{"compound": "TiWCo9Cu", "space_group": "R3m", "system": "-0.75% uniaxial strain along [1-100]", "method": "PBEsol+DMFT", "largest lasting moment of a d shell in the paramagnet [μB]": 0.650, "largest instantaneous moment of a d shell [μB]": 1.613, "mass enhancement of the quasiparticles": 1.834}
{"compound": "monoclinic ZrV2Te4", "space_group": "Cm", "method": "PBEsol+DMFT", "largest lasting moment of a d shell in the paramagnet [μB]": 3.007, "largest instantaneous moment of a d shell [μB]": 3.216}
{"compound": "cubic MnZnGa4O8", "space_group": "F-43m", "system": "biaxially strained by +2% in the (111) plane, cell otherwise fixed", "method": "PBEsol+DMFT", "largest lasting moment of a d shell in the paramagnet [μB]": 4.845, "largest instantaneous moment of a d shell [μB]": 4.861}
{"compound": "Cr2RhPt", "space_group": "Cmmm", "system": "on the lattice of V2RhPt", "method": "PBEsol+DMFT", "largest lasting moment of a d shell in the paramagnet [μB]": 2.364, "largest instantaneous moment of a d shell [μB]": 3.022}
{"compound": "tetragonal HgVC4N4S4", "space_group": "I-4", "method": "PBEsol+DMFT", "largest lasting moment of a d shell in the paramagnet [μB]": 1.584, "largest instantaneous moment of a d shell [μB]": 2.050}
{"compound": "monoclinic Mn3Pt5", "space_group": "P2/m", "system": "-1% biaxial strain parallel to (001)", "method": "PBEsol+DMFT", "largest lasting moment of a d shell in the paramagnet [μB]": 3.785, "largest instantaneous moment of a d shell [μB]": 3.914}
{"compound": "tetragonal Ru4PtGa5", "space_group": "P4/mmm", "method": "PBEsol+DMFT", "largest lasting moment of a d shell in the paramagnet [μB]": 0.164, "largest instantaneous moment of a d shell [μB]": 1.456, "mass enhancement of the quasiparticles": 1.190}
{"compound": "orthorhombic Co2Ir6Ni", "space_group": "Fmmm", "method": "PBEsol+DMFT", "largest lasting moment of a d shell in the paramagnet [μB]": 0.697, "largest instantaneous moment of a d shell [μB]": 1.610, "mass enhancement of the quasiparticles": 1.585}